Computed values

clean TiN(100) surface, bis(acetylacetonato)dioxomolybdenum adsorbed on a full inhibitor layer of aniline (bound by aniline → C6H6N* + ½ H2; 4.5 per nm²), less one molecule per cell,, supercell area of 1.78 nm²; r2SCAN+rVV10 (remark: it binds more strongly between the inhibitors; its electronic state is in doubt); shortest distance from the molecule's Mo to an inhibitor's H 3.13 Å; height of the precursor's Mo above the undisturbed layer's top heavy atom 1.6 Å; net Bader charge of the adsorbed molecule -0.03 e
bare (0001) face of cobalt, MoCl5 adsorbed on a full inhibitor layer of butylphosphonic acid (bound by BuPO3H2 → PC4H10O3* + ½ H2; 5.4 per nm²), supercell area of 1.47 nm²; r2SCAN+rVV10 (remark: the adsorbed precursor is ionized, so this holds only at about one per cell); shortest distance from the molecule's Mo to an inhibitor's H 2.91 Å; height of the precursor's Mo above the undisturbed layer's top heavy atom 2.9 Å; net Bader charge of the adsorbed molecule -0.47 e
0.25 ML O(hcp)/Ru(0001) in the (2×2) phase, MoO2Cl2 adsorbed on a full inhibitor layer of aniline (bound by aniline → C6H6N* + ½ H2; 4.0 per nm²), supercell area of 1.76 nm²; r2SCAN+rVV10; shortest distance from the molecule's Mo to an inhibitor's H 2.99 Å; height of the precursor's Mo above the undisturbed layer's top heavy atom 0.6 Å; net Bader charge of the adsorbed molecule -0.35 e
bare Mo(110), MoO2Cl2 adsorbed on a full inhibitor layer of octylphosphonic acid (bound by OctPO3H2 → PC8H18O3* + ½ H2; 5.9 per nm²), 1.54 nm² cell; r2SCAN+rVV10; shortest distance from the molecule's Mo to an inhibitor's H 3.05 Å; height of the precursor's Mo above the undisturbed layer's top heavy atom 3.0 Å; net Bader charge of the adsorbed molecule -0.29 e